Simulation summary

Q: What does HSE06 with spin–orbit coupling give for valence-band holes in orthorhombic CdC2H3PO3·H2O (Pmn2_1, orthorhombic)?
A: The Seebeck coefficient at 900 K (doping 1e+18 per cm³) is 738 μV/K, the Seebeck coefficient at 900 K (doping 1e+19 per cm³) is 540 μV/K, the Seebeck coefficient at 900 K (doping 1e+20 per cm³) is 342 μV/K and the Seebeck coefficient at 900 K (doping 1e+21 per cm³) is 149 μV/K.

Q: What does HSE06 with spin–orbit coupling give for valence-band holes in trigonal TlAlMo2O8 (P-3m1, trigonal)?
A: The Seebeck coefficient at 900 K (doping 1e+18 per cm³) is 816 μV/K, the Seebeck coefficient at 900 K (doping 1e+19 per cm³) is 618 μV/K, the Seebeck coefficient at 900 K (doping 1e+20 per cm³) is 420 μV/K and the Seebeck coefficient at 900 K (doping 1e+21 per cm³) is 224 μV/K.

Q: What does HSE06 with spin–orbit coupling give for conduction electrons in cubic MgTiIrGa (F-43m, cubic)?
A: The Seebeck coefficient at 900 K (doping 1e+18 per cm³) is -836 μV/K, the Seebeck coefficient at 900 K (doping 1e+19 per cm³) is -665 μV/K, the Seebeck coefficient at 900 K (doping 1e+20 per cm³) is -468 μV/K and the Seebeck coefficient at 900 K (doping 1e+21 per cm³) is -276 μV/K.

Q: What does r2SCAN with spin–orbit coupling give for conduction electrons in orthorhombic Pd2Sb (Cmc2_1, orthorhombic) (remark: The undoped crystal's own electrons and holes change the coefficient by 10 μV/K or more up to 10²¹ per cm³ at 300 K, up to 10²¹ at 600 K and up to 10²¹ at 900 K, and the second set's often at heavier doping and lower temperature too. Those values, of which some even have their sign reversed, hang on the overlap, and on giving electrons and holes the same relaxation time. HSE06 gives these bands no gap)?
A: The Seebeck coefficient at 900 K (doping 1e+18 per cm³) is 8 μV/K, the Seebeck coefficient at 900 K (doping 1e+19 per cm³) is 8 μV/K and the Seebeck coefficient at 900 K (doping 1e+21 per cm³) is 5 μV/K.

Q: What does HSE06 with spin–orbit coupling give for valence-band holes in hexagonal KSnAs (P6_3mc, hexagonal)?
A: The Seebeck coefficient at 900 K (doping 1e+21 per cm³) is 60 μV/K.

Task: estimate the r2SCAN with spin–orbit coupling result for valence-band holes in β-K2Te2 (P6_3/mmc, hexagonal) (remark: The undoped crystal's own electrons and holes change the coefficient by 10 μV/K or more up to 10¹⁹ per cm³ at 900 K, and the second set's often at heavier doping and lower temperature too. Those values hang on the gap, and on giving electrons and holes the same relaxation time. r2SCAN usually makes a gap too narrow. HSE06 gives these bands a gap of 1.19 eV).
Answer: Seebeck coefficient at 900 K (doping 1e+18 per cm³) 145 μV/K and Seebeck coefficient at 900 K (doping 1e+21 per cm³) 94 μV/K

Q: What does HSE06 with spin–orbit coupling give for electrons in Zr3Al4C6 (R-3m)?
A: The Seebeck coefficient at 900 K (doping 1e+20 per cm³) is -1 μV/K.

Q: What does HSE06 with spin–orbit coupling give for valence-band holes in hexagonal SrNiO3 (P6_3mc, hexagonal)?
A: The Seebeck coefficient at 900 K (doping 1e+18 per cm³) is 856 μV/K, the Seebeck coefficient at 900 K (doping 1e+19 per cm³) is 658 μV/K, the Seebeck coefficient at 900 K (doping 1e+20 per cm³) is 461 μV/K and the Seebeck coefficient at 900 K (doping 1e+21 per cm³) is 270 μV/K.

Q: What does r2SCAN with spin–orbit coupling give for conduction electrons in hexagonal LaPdSb (P6_3/mmc, hexagonal) (remark: The undoped crystal's own electrons and holes change the coefficient by 10 μV/K or more up to 10²¹ per cm³ at 300 K, up to 10²¹ at 600 K and up to 10²¹ at 900 K, and the second set's often at heavier doping and lower temperature too. Those values, of which some even have their sign reversed, hang on the overlap, and on giving electrons and holes the same relaxation time)?
A: The Seebeck coefficient at 900 K (doping 1e+20 per cm³) is -7 μV/K.

Task: estimate the HSE06 with spin–orbit coupling result for holes in Cu2InGaSe4 (I-42m).
Answer: Seebeck coefficient at 900 K (doping 1e+18 per cm³) 490 μV/K, Seebeck coefficient at 900 K (doping 1e+19 per cm³) 487 μV/K, Seebeck coefficient at 900 K (doping 1e+20 per cm³) 299 μV/K and Seebeck coefficient at 900 K (doping 1e+21 per cm³) 142 μV/K

Task: estimate the HSE06 with spin–orbit coupling result for conduction electrons in orthorhombic TlHgAsS3 (Cmce, orthorhombic).
Answer: Seebeck coefficient at 900 K (doping 1e+21 per cm³) -117 μV/K

Task: estimate the r2SCAN with spin–orbit coupling result for holes in Bi3SbTe6 (R-3m) (remark: The undoped crystal's own electrons and holes change the coefficient by 10 μV/K or more up to 10¹⁹ per cm³ at 300 K, up to 10²⁰ at 600 K and up to 10²⁰ at 900 K, and the second set's often at heavier doping and lower temperature too. Those values hang on the gap, and on giving electrons and holes the same relaxation time. r2SCAN usually makes a gap too narrow. HSE06 gives these bands a gap of 0.12 eV).
Answer: Seebeck coefficient at 900 K (doping 1e+18 per cm³) 14 μV/K